Computed values

cubic IrW$_{3}$ (space group Pm$\bar{3}$n) by LDA -> E$_{form}$ -0.04 eV per atom